Calculated properties

## COOH* dissociation into CO* and OH* on Ru(0001)
harmonic transition-state theory on optB88-vdW//rev-vdW-DF2 results
remark: the same calculation in rev-vdW-DF2 missed its lab check on barriers
log10 of the forward rate constant in s⁻¹ (200 °C): 9.7
log10 of the forward rate constant in s⁻¹ (300 °C): 10.4
log10 of the forward rate constant in s⁻¹ (400 °C): 10.9
log10 of the backward rate constant in s⁻¹ (300 °C, per site at unit coverages): 1.5

## SiH2F2* dissociation to SiH2F* + F* at the (321) surface of molybdenum
harmonic transition-state theory on optB88-vdW//rev-vdW-DF2 results
remark: the same calculation in rev-vdW-DF2 missed its lab check on barriers; it probably has a faster way to split; further bonds break past the saddle
log10 of the forward rate constant in s⁻¹ (200 °C): 8.4
log10 of the forward rate constant in s⁻¹ (300 °C): 9.1
log10 of the forward rate constant in s⁻¹ (400 °C): 9.6
log10 of the backward rate constant in s⁻¹ (300 °C, per site at unit coverages): 0.1
log10 of the reaction probability per collision from the gas (300 °C): 0.0